Calculated properties

At the DFT (PBEsol) level, orthorhombic Co₄NiPt₃B₄ (space group Amm2) shows a mean distance from Pt to its 15 nearest neighbours of 2.594 Å.